RPBE ΔSCF on r²SCAN+rVV10 geometries run on O(2×2)/Ru(0001) surface with hcp-site O at 1/4 ML coverage, surface Ru atom (bonded to O and 9 Ru, and to 2 C and Cr of the adsorbate; 0.9 Å below the adsorbate-free surface's top heavy atom) beside reacted Cr(CO)6 (split into C5CrO5 (on Ru) and CO (on Ru)), adsorbed at an areal density of 0.99/nm² (remark: its lab check passed, but had no case like this; other products may be lower) finished: Ru 3d5/2 core-level binding energy relative to EF (calibrated against one experimental peak) = 280.17 eV, Ru 3d5/2 chemical shift referenced to the substrate's own Ru 3d5/2 line = 0.18 eV